First-principles data

Within HSE06 hybrid DFT, O on N's site with added H near the interface of Al2O3 on GaN(0001) (4.1 Å deep in GaN, interface 1, Ga-face (0001) GaN/Al2O3) (remark: one site in one model; the passivant doesn't stay bonded at the defect; not checked against measurements) is found to have a binding energy (positive if bound) relative to interstitial H 5.1 Å into the GaN (Fermi level at the CBM of GaN) of 1.10 eV.